Simulation summary

Al2B5N7 (Cm), neutral nitrogen vacancy (site 1 of 4), calculated in a cell of 70 atoms | r²SCAN | theoretical largest energy gap near the Fermi level 1.584 eV | theoretical gap between the highest occupied and lowest unoccupied levels 0.350 eV
YCuW2O8 (P2/c) | M06-SX | theoretical largest energy gap near the Fermi level 2.669 eV | theoretical gap between the highest occupied and lowest unoccupied levels 2.669 eV